According to PBEsol, BiIn₂S (space group R3̄m) has a density of states within about 0.2 eV of the Fermi level of 0.530 states/eV per atom.
According to PBEsol, C₄CuN₆ (space group P4₂/mnm) (remark: without LO-TO splitting) has a highest zone-center phonon frequency of 2335 cm⁻¹.
At the HSE06 level, PbRu₂S₆ (space group P3̄1m) (external pressure of 2 GPa) shows a volume of 18 Å³ per atom.
At the LDA level, CoFe₃Ni₈ (space group Cmmm) shows a density of states within about 0.4 eV of the Fermi level of 0.897 states/eV per atom, a spin polarisation near the Fermi level of -54.32 % and a largest spin moment on one atom of 2.719 μB.
According to HISS, Br₂H₂Si (space group C2/c) (external pressure of 4 GPa) (remark: doubtful) has a mean electron effective mass of 0.46 electron masses.
According to AM05, GePdPt (space group P6₃mc) (+2.4% biaxial strain parallel to (0001)) has a calculated band gap of 0.0 eV.
According to LDA, zinc blende NW (remark: doubtful: it includes the strain energy of another functional's geometry) has a formation energy of -0.1 eV per atom. As measured, NW (δ, WC-type, P-6m2) has a formation enthalpy of -24.5 kJ/mol (298 K).
According to PET-OMat-S (machine-learned potential), Re₅Ta₄Ti (space group P4/mmm) (using the TiTa₄Mn₅ cell parameters) has an elastic constant C44 of 187.4 GPa, a Poisson's ratio (Hill average) of 0.318, a longitudinal speed of sound in a polycrystal of 6.022 km/s, a transverse speed of sound in a polycrystal of 3.112 km/s and an elastic Debye temperature of 428.9 K.
According to r2SCAN, CoCu₄In₃ (space group P3m1) has a density of states within about 0.2 eV of the Fermi level of 0.440 states/eV per atom, a spin polarisation near the Fermi level of -32.46 % and a largest spin moment on one atom of 2.037 μB.
According to MACE-MPA-0 (machine-learned potential), Ag₂Co₃Cu₂ (space group C2/m) has a bulk modulus of 120 GPa.
At the HSE06 level, Ca2Sr2SiGe (space group P-4m2) shows a volume of 34 Å³ per atom.
At the SCAN+rVV10 level, Cl₆CuKMn (space group P312) shows a largest spin moment on one atom of 3.962 μB.
At the PBEsol level, CdGeBi2 (space group I-42d) (on the lattice of HgGeBi2) shows a density of states within about 0.2 eV of the Fermi level of 0.122 states/eV per atom.
According to LDA, BiGa₆P₂Sb₃ (space group P3m1) has a formation energy of -0.1 eV per atom.
According to r2SCAN, Nb2O5 (space group Pmma) (-2% biaxial strain in the (001) plane) has a calculated band gap of 1.9 eV. Experiment gives Nb2O5 (phase not stated) a band gap of 3.4 eV (n-type).
At the r2SCAN+SOC level, RuTa₂ (space group C2/m) (+2.4% [100] uniaxial strain) shows a density of states within about 0.2 eV of the Fermi level of 0.626 states/eV per atom.